[DFT (r2SCAN)] LiTaFe₂H₆ [Fm3̄m], no spin: bulk modulus K = 174 GPa